Simulation summary

gas-phase reaction WF4(OH)2 → WF4(OH) + OH by a collision-limit estimate on ωB97M-V//PBE0-D3(BJ) (remark: not checked against measurements) => log10 of an upper bound on the high-pressure rate constant in s⁻¹ (200 °C) -21.5, log10 of an upper bound on the high-pressure rate constant in s⁻¹ (300 °C) -14.6, log10 of an upper bound on the high-pressure rate constant in s⁻¹ (400 °C) -9.8
amorphous W39Si23N38, without spin by r2SCAN (remark: a learned potential made the glass) => mean Bader charge of N -1.89 e, mean Bader charge of Si 1.61 e, mean Bader charge of W 0.91 e
amorphous InGaZnO_x (In/Ga/Zn molar ratio 3/1/2), O atom (bonded to 2 In, 1 Ga and 1 Zn at 1.95 to 2.43 Å), no defects, quench #2 by LAK on r2SCAN geometries (remark: such values missed their lab check; a learned potential made the glass) => quadrupole coupling C_Q of ¹⁷O 2.36 MHz
N at the Σ13 (510)[001] symmetric tilt grain boundary in fcc Cu, one solute atom per 0.98 nm² by PBEsol (remark: only its sign in r2SCAN was checked against measurements) => Rice-Wang change in the work of separation per solute atom (negative if embrittling) (solute left where the cleavage finds it) -0.53 eV
elementary step SiFCH3* → SiCH3* + F* on the Ru/Si-terminated (110) surface of RuSi in the CsCl structure type by optB88-vdW//rev-vdW-DF2 (remark: not checked against measurements) => reaction energy (each species adsorbed separately) 0.64 eV
baddeleyite (zirconium oxide), Ge_Zr, lowest-energy configuration for each charge state by DD-r2SCAN (remark: not checked against measurements) => transition level above valence band (+1/0) 1.02 eV, pressure coefficient of the transition level's height above the valence band (+1/0) 9 meV/GPa, pressure coefficient of the transition level's depth below the conduction band (+1/0) -7 meV/GPa
amorphous InGaZnO_x (In/Ga/Zn molar ratio 1/3/2), In atom (neighbours O at 2.08, 2.13, 2.13, 2.14 and 2.16 Å; nearest metal Ga at 2.97 Å), no defects, quench #7 by HSE06 ΔSCF on r2SCAN geometries (remark: not checked against measurements; a learned potential made the glass) => core-level In 3d binding-energy shift (relative to its element's mean in the defect-free film) 0.17 eV
elemental magnesium (I4/mmm, #139) by r2SCAN + Boltzmann transport with electron-phonon scattering (remark: this method missed its lab check on Hall coefficients for a constant mean free path; in the main functional it relaxed into a higher symmetry; the lattice has imaginary phonons at 295 K in one or more functionals) => ordinary weak-field Hall coefficient at 295 K (negative if electron-like) (field along a) -0.587 ×10⁻¹⁰ m³/C, ordinary weak-field Hall coefficient at 295 K (negative if electron-like) (field along c) -0.588 ×10⁻¹⁰ m³/C, ordinary weak-field Hall coefficient at 295 K (negative if electron-like) (averaged over directions) -0.588 ×10⁻¹⁰ m³/C, phonon-limited Hall mobility at 295 K (from the means over directions) 18 cm²/(V s)
bond-breaking step CH3CH2OH* → CH3CHOH* + H* on chlorine-precovered rhodium (111), 6.0 Cl nm⁻², 1.01 nm² surface supercell by optB88-vdW//rev-vdW-DF2 (remark: not checked against measurements) => reaction energy (each species adsorbed separately) 0.35 eV
one Bi atom adsorbed on the Ta-terminated side of a clean θ-TaN(0001) slab by rev-vdW-DF2 (remark: the same calculation in r2SCAN+rVV10 missed its lab check on barriers) => hopping diffusion barrier in the easiest direction 0.453 eV
SiOCH model surface of methylated a-SiO2 (2.8 Si-CH3/nm², 1.4 OH/nm²), reaction O-H* + SiH3Cl → O-SiH3* + HCl, in-plane cell area 1.45 nm², pressure of the gas 10 Pa by transition-state theory on HSE06-D3(BJ)//r2SCAN+rVV10 (remark: r2SCAN+rVV10 missed its lab check on sticking probabilities; one patch of a glass that a learned potential made; the slab may have a lower form) => log10 of the net rate per site in s⁻¹, ignoring competing reactions (150 °C) -6.9, log10 of the net rate per site in s⁻¹, ignoring competing reactions (250 °C) -5.5, log10 of the net rate per site in s⁻¹, ignoring competing reactions (350 °C) -4.5, log10 of the net rate per site in s⁻¹, ignoring competing reactions (450 °C) -3.8
gaseous [InCl2(SH)]2 by PBE0-D3(BJ) => dipole moment 0.06 D, HOMO energy -9.04 eV, calculated HOMO-LUMO gap 6.47 eV, zero-point energy 65.3 kJ/mol, standard entropy at 298 K 519 J/(mol K), harmonic wavenumber of the strongest infrared band 389 cm-1